Calculations on a surface Ga atom (bonded to 3 N, and to O of the adsorbate; 0.1 Å below the adsorbate-free surface's top heavy atom) beside intact adsorbed hexafluoroacetylacetone (enol) on bare GaN (10$\bar{1}$0) substrate (1.01 nm⁻² coverage) with r2SCAN on r2SCAN+rVV10 geometries (remark: at best metastable, as a reacted form is lower) yield a ground-state q$_{Bader}$(Ga) of 1.68 e and a Bader charge on Ga in the core-hole state, including the charge of the hole of 2.01 e.